First-principles data

[r2SCAN] tetragonal CGe2Mo2Y [P4/mmm]: volume per atom = 16.2 Å³/atom
[r²SCAN with spin–orbit coupling] orthorhombic F4Ti [Pnma]: spin-orbit-induced spin splitting in the valence band = 0.00 meV, spin-splitting coefficient αVB = 0.00 eV Å, conduction-band spin splitting = 0.00 meV, conduction-band spin-splitting constant α = 0.00 eV Å
[r2SCAN] orthorhombic GaTi6V [Amm2]: Ga 4p orbital occupancy per atom = 2.9, occupied Ga 4p band center relative to the Fermi level = -2.47 eV
[r2SCAN] La4SnGeO [Cmcm]: net magnetization = 0.081 T, spin polarisation at the Fermi level = 55 %
[r2SCAN] TaPtGa [F-43m]: bulk-to-shear modulus ratio = 2.46, speed of longitudinal sound waves = 4.69 km s⁻¹, shear sound velocity = 2.41 km s⁻¹, Debye sound velocity vD = 2.70 km s⁻¹, Debye temperature = 305 K, amorphous limit of the lattice thermal conductivity = 0.77 W m-1 K-1
[r2SCAN] Ag3NbI2F6 [C2/m]: formation energy per atom = -2.01 eV/atom
[r2SCAN] orthorhombic ordered Hf0.5Zr0.5B2 [Immm]: real permittivity ε′ at 633 nm = 2.9, imaginary part of the relative permittivity at 633 nm = 22
[r²SCAN+rVV10] monoclinic Br3K4N2 [C2/c]: net magnetization = 0.042 T